First-principles data

With DFT-r2SCAN, we obtain for the B 1s photoelectron line of ditungsten boride (space group I4/mcm) (reference: ZrB2, in space group 191) a binding energy from the Fermi level of 188.36 eV, a binding energy shift of 0.46 eV, an initial state part of the shift of 0.66 eV and a screening part of the shift of -0.20 eV.
With r2SCAN + SOC, we obtain for mobile holes (h⁺) in W2UNa2O10 (space group P-1) a Seebeck coefficient at 300 K (doping 1e+18 per cm³) of 651 μV/K, a Seebeck coefficient at 300 K (doping 1e+19 per cm³) of 453 μV/K, a Seebeck coefficient at 300 K (doping 1e+20 per cm³) of 259 μV/K and a Seebeck coefficient at 300 K (doping 1e+21 per cm³) of 83 μV/K.
With DFT-r2SCAN, we obtain for NiCu3 (space group Pm-3m) (remark: without LO-TO splitting) a highest zone-center phonon frequency of 270 cm-1.
Calculations on conduction electrons in In2Ca4N (space group I4_1/amd) with r2SCAN + SOC (remark: The undoped crystal's own electrons and holes change the coefficient by 10 μV/K or more up to 10²¹ per cm³ at 300 K, up to 10²¹ at 600 K and up to 10²¹ at 900 K, and the second set's often at heavier doping and lower temperature too. Those values, of which some even have their sign reversed, hang on the overlap, and on giving electrons and holes the same relaxation time. r2SCAN can close a real gap. HSE06 gives these bands no gap) yield a Seebeck coefficient at 900 K (doping 1e+18 per cm³) of 30 μV/K, a Seebeck coefficient at 900 K (doping 1e+19 per cm³) of 30 μV/K, a Seebeck coefficient at 900 K (doping 1e+20 per cm³) of 31 μV/K and a Seebeck coefficient at 900 K (doping 1e+21 per cm³) of 31 μV/K.